Simulation summary

Calculations on the Re(0001)/Al2O3(0001) (corundum type) interface with r2SCAN+rVV10 yield an equilibrium interface separation deq of 2.38 Å.
With r2SCAN+rVV10, we obtain for the In(101)/In2O3(01−12) (corundum type) interface an equilibrium interface separation deq of 2.25 Å.